Simulation summary

We ran MS-PBEl on tetragonal As2Ba2Mg2O [I4/mmm] and found that its direction-averaged hole mass mh (harmonic mean) is 0.502 m_e.
When chalcopyrite GeP2Zn is calculated with r2SCAN meta-GGA, the direction-averaged hole mass mh (harmonic mean) is 0.233 m_e. In the lab, it shows a hole mass of 0.5 m_e (chalcopyrite).
We ran vdW-DF2 on triclinic ordered ZrS0.5Se1.5 [P-1] and found that its direction-averaged hole mass mh (harmonic mean) is 0.292 m_e.
When Sr2SnO4 [P21/c] is calculated with GGA-PBEsol (remark: doubtful), the direction-averaged hole mass mh (harmonic mean) is 3.008 m_e.
When orthorhombic AgS2Sb [Pnma] ((010) biaxial strain, ε = +1%) is calculated with r2SCAN meta-GGA, the direction-averaged hole mass mh (harmonic mean) is 1.769 m_e, the strain energy Es is 0.915 meV atom⁻¹ and the mean in-plane stress σ∥ (positive = tensile) is 0.666 GPa.
When rhombohedral Br3InK [R3] (with the lattice vectors of KInCl3) is calculated with r2SCAN meta-GGA, the direction-averaged hole mass mh (harmonic mean) is 0.896 m_e.
When Ga2SeTe2 [Imm2] (+0.75% uniaxial strain along [100]) is calculated with GGA-PBEsol (remark: doubtful), the direction-averaged hole mass mh (harmonic mean) is 0.281 m_e.
When Y2C3N6 [C2/m] is calculated with mTASK (remark: doubtful), the direction-averaged hole mass mh (harmonic mean) is 1.765 m_e.
We ran r2SCAN meta-GGA on MgPb2Hg2Te5 [Imm2] and found that its direction-averaged hole mass mh (harmonic mean) is 0.623 m_e.
When KP3O8 [C2/m] is calculated with GGA-PBEsol, the direction-averaged hole mass mh (harmonic mean) is 2.083 m_e and the median of the energy distribution of optical transitions is 12.60 eV.
We ran mTASK on tetragonal At2Cl2Cs2Sn [I4/mmm] and found that its direction-averaged hole mass mh (harmonic mean) is 0.369 m_e.
We ran HLE17 on tetragonal CSe2 [P4_2/mnm] (under 2 GPa) (remark: doubtful) and found that its direction-averaged hole mass mh (harmonic mean) is 0.823 m_e.